We ran B2GP-PLYP-D3(BJ)//ωB97X-D3(BJ) on the reaction IrH2F(g) → IrHF(g) + H(g) (remark: not checked against measurements; a ground state's spin is unsure) and found that its bond dissociation energy D_0 is 3.12 eV.